Computed values

Within r²SCAN+U shifted to the HSE06 gap, K4NiF6 (R-3c) is found to have a threshold energy for direct absorption of 1 per micrometer of 7.82 eV, a calculated optical absorption onset relative to Eg of 1.30 eV, a threshold energy for direct absorption of 10 per micrometer of 7.88 eV, an absorption coefficient at 589 nm from direct transitions of 0.00 per μm and an ideal solar cell efficiency for a 0.5 μm thick absorber with direct absorption only of 0.0 %.